Calculated properties

1. Ca2In3GaTe8 (Pm, No. 6), biaxially strained by +1.2% in the (010) plane: HSE06 longest distance from Ca to its first shell of neighbours 3.587 Å, strain normal to the (010) plane -0.615 %
2. Ca4AsP11 (P1, No. 1): r2SCAN longest distance from Ca to its first shell of neighbours 3.896 Å